Computed values

At the r2SCAN+rVV10 level, CaPdIn (space group Pnma) shows a shear modulus of 26 GPa and a Young's modulus of 69 GPa.
According to PBEsol, zinc-blende manganese mononitride (space group F-43m) has a density of 6.17 g/cm³, an energy above competing phases of -91 meV/atom and a states at Fermi level of 0.31 per eV per atom.
At the rev-vdW-DF2 level, MgZr2 (space group R-3m) shows a magnetic moment of 0.00 μB per atom.
According to PBEsol, with HSE06's band energies, Cs2AgAlCl6 (space group Fm-3m) (carriers: both) has a hole mobility from full matrix elements, along the best axis of 1 cm²/(V s), a weighted hole mobility, the mobility times the density-of-states mass to the power 3/2 of 26 cm²/(V s), a momentum relaxation time of holes of 1 fs, a size of the Seebeck coefficient with 10¹⁸ holes per cm³, by that model of 670 μV/K, an acoustic phonons' share of the holes' resistance, to the nearest 5% of 15 % and a holes' density-of-states mass on HSE06's bands of 7.72 mₑ.
According to r2SCAN, xenotime-type dysprosium orthoarsenate has a bulk modulus of 146 GPa.
According to r2SCAN, Sr3Al2O6 (space group Cm) has a density of 3.69 g/cm³, an energy above competing phases of 83 meV/atom and a cohesive energy of 5.82 eV/atom.
According to r2SCAN, TaMn2B4(112) surface (space group Immm) has a work function of 4.65 eV.
According to r2SCANh, Sr3Nb2O8 (space group R-3m) has a magnetic moment of 0.00 μB per atom.
According to r2SCAN, ZrTaSb (space group I4/mmm) has a magnetic moment of 0.00 μB per atom.
According to a switching path (energies and Berry phases in r2SCAN+rVV10), Lu3AlO6 (space group Cmc21) has an ideal switching field of 307.3 MV/cm.
According to r2SCAN+rVV10, NaZnSb2(102) surface (space group Pmmn) has a surface energy of 0.47 J/m².
At the r2SCAN level, WMn3B4 (space group Pm) shows a formation energy of -0.44 eV per atom.